Simulation summary

We ran r²SCAN+rVV10 on a barium dopant on a magnesium site in tetragonal MgZnSe2 [P-4m2, No. 115] (alloy with an ordered atomic arrangement) (remark: this charge state isn't settled) and found that its distance from the Ba atom to its nearest neighbour, Se (charge +1) is 2.99 Å, its displacement of the Ba atom from the lattice site (charge +1) is 0.57 Å, its distance from the Ba atom to its nearest neighbour, Se (charge 0) is 3.02 Å and its displacement of the Ba atom from the lattice site (charge 0) is 0.03 Å.